Simulation summary

Crystal	Space group	Case	Theory	Remark	Highest optical phonon frequency at Γ [cm⁻¹]
LaO6SrZr2	I-42m	-	MACE-MPA-0 (machine-learned potential)	without LO-TO splitting	600
Hg3SSe2	I-4m2	-	LDA	without LO-TO splitting	240
O5Ta2	C2/m	-	r2SCAN	without LO-TO splitting	1003
NiSi2	Fm-3m	-2.25% biaxial strain in the (110) plane	PBEsol	without LO-TO splitting	367
Mg2STe	R3m	-	r2SCAN	without LO-TO splitting	374
BeCd2HgS4	R3m	-	r2SCAN	without LO-TO splitting	608
chalcopyrite AlCuSe2	I-42d	+1.5% uniaxial strain along [110]	PBEsol	without LO-TO splitting	355
AgCu4Ti	F-43m	-	EAM (force field)	without LO-TO splitting	357
La2PtTe	R-3m	-	r2SCAN	without LO-TO splitting	143
Ag2CdSe2Te2Ti	Fmm2	-	r2SCAN	without LO-TO splitting	315
Au2Cu2SbSn	I4mm	-1% biaxial strain in the (001) plane	PBEsol	without LO-TO splitting	181
K2TiRuF6	Fm-3m	-	SevenNet-0 (machine-learned potential)	without LO-TO splitting	427
W3MoS8	P-6m2	-	GFN1-xTB (tight binding)	doubtful: it relaxed to a cell whose proportions differ from the given one's by over 8%; without LO-TO splitting	450
Mg6HgS6Se	R3m	-	r2SCAN	without LO-TO splitting	415
CdCuMgSe4Zn	I-4	at 6 GPa	PET-OMAD-S (machine-learned potential)	without LO-TO splitting	329
ordered Hf0.5Zr0.5PdCuAl	P-4m2	-	PBEsol	without LO-TO splitting	275
ordered CsYMg0.5Cd0.5Se3	Amm2	-	r2SCAN	without LO-TO splitting	338
Cd2Mg3Te6Zn	P3m1	-	r2SCAN	without LO-TO splitting	279
MnP-type SV	-	+0.75% shear strain between [001] and [100]	PBEsol	without LO-TO splitting	416
BNiRh2Sc	P4/mmm	-	PBEsol	without LO-TO splitting	633
ordered ZnS0.25Se0.75	I-42m	+2% uniaxial strain along [001]	PBEsol	without LO-TO splitting	296
ordered Cd0.75Zn0.25Se	R3m	-	r2SCAN	without LO-TO splitting	222
B2 CoFe	Pm-3m	-	PBEsol	without LO-TO splitting	258
FeGa12Ru3	Amm2	+2.4% biaxial strain in the (001) plane	r2SCAN	without LO-TO splitting	337
KN2P	Fd-3m	on the lattice of RbPN2	PET-OMat-S (machine-learned potential)	without LO-TO splitting	1213
Bi2OS2	P4/nmm	+3% biaxial strain in the (001) plane	r2SCAN+D3(BJ)	without LO-TO splitting	463
LaMo2Si2C	P4/mmm	-	HSE06	without LO-TO splitting	524
Br5NiRb2	I4mm	-	r2SCAN	without LO-TO splitting	274
CuLiS4Sc2	I-42m	-	HSE12	without LO-TO splitting	351
Ca2Cl5Rb	Immm	+2.4% shear strain between [010] and [100]	PET-OMAD-S (machine-learned potential)	without LO-TO splitting	252
FeTe	Fm-3m	-	PBEsol	not the ground state; without LO-TO splitting	161
PtSiZr	F-43m	-	PBEsol	without LO-TO splitting	265